{"formula": "ScNi4B", "sg": "P6/mmm", "case": "partner: Cu(111)", "xc": "r2SCAN meta-GGA", "work of adhesion W_ad on Cu(111) (r2SCAN) [J m⁻²]": 3.40}